TM gives the (11-20) surface of Al2BP2As [P3m1] (3.7 Å film) (remark: doubtful: it includes the strain energy of another functional's geometry) a surface energy per unit area of 0.74 J/m^2.